First-principles data

At the PBEsol on r²SCAN+rVV10 geometries level, a free-standing Hf0.5Zr0.5O2 slab (parent phase: tetragonal P42/nmc, orientation: (101), cation layers: 5) (indexed with a = 3.6 Å, b = 3.6 Å, c = 5.2 Å, alternating Hf/Zr layers, coverage of 2 H2O per 45 Å² surface cell on each side) (remark: the same calculation in r2SCAN+rVV10 missed its lab check; the bare film is only metastable; it may have no barrier to the lower form; only metastable) shows a reaction energy per H2O taken up by the bare film (negative if exothermic) of -1.322 eV.
According to PBEsol on r²SCAN+rVV10 geometries, a free-standing HfO2 slab (parent phase: tetragonal P42/nmc, orientation: (001), cation layers: 6) (indices referred to a 3.6 × 3.6 × 5.2 Å cell, 2 O adsorbed as peroxide per 25 Å² surface cell on each side) (remark: not checked against measurements; the bare film is only metastable; it may have no barrier to the lower form; only metastable) has a surface peroxide formation energy E_f per extra O atom (bare slab reference, O2 reservoir, negative if favorable) of 0.224 eV.
At the one-shot HSE06 on r²SCAN+rVV10 orbitals and geometries level, a vacuum-separated ZrO2 (001) slab containing 6 cation planes and constructed from the non-centrosymmetric orthorhombic structure (space group Pca2_1) (polar c axis, 2 H2O adsorbed on each surface per 27 Å² cell, surfaces labeled by the as-cut polarization) (remark: the same calculation in r2SCAN+rVV10 missed its lab check; the film left that phase as it relaxed, and what it became depends on the search; rough, as the bare film leaves this phase) shows a reaction energy per H2O taken up by the bare film (negative if exothermic) of -1.196 eV.